Calculated properties

## Zr2Te in Pnma, T = 300 K
DFT (r2SCAN) results
frequency below which heat is carried (50%): 49 cm-1
frequency below which heat is carried (90%): 118 cm-1

## Si2Te in Cmcm, electrons in the conduction band
HSE06 with spin–orbit coupling results
Seebeck coefficient at 600 K (doping 1e+18 per cm³): -21 μV/K
Seebeck coefficient at 600 K (doping 1e+19 per cm³): -58 μV/K
Seebeck coefficient at 600 K (doping 1e+20 per cm³): -140 μV/K
Seebeck coefficient at 600 K (doping 1e+21 per cm³): -81 μV/K